We ran PET-OMat-S (machine-learned potential) on rhombohedral SnAu2Sb2 (R-3m, no. 166) (remark: without LO-TO splitting) and found that its highest zone-center phonon frequency is 109 cm⁻¹.
We ran rSCAN on NbCrB8 (C2/m) and found that its density of states within about 0.4 eV of the Fermi level is 0.224 states/eV per atom.
We ran r2SCAN meta-GGA on Pt substituting for Cu (next to 2 Cu) in La3NiCu3 (P-1) (1 in 12) and found that its lattice constant a is 3.993 Å, its lattice constant b is 5.773 Å, its lattice constant c is 14.92 Å, its mean distance from the doped site to its 2 nearest neighbours is 2.864 Å and its change in volume per atom is 0.480 %.
When the (010) surface of NiCu2Sn4 (C2/m) (10.3 Å film) is calculated with r2SCAN+rVV10, the surface energy is 1.1 J/m².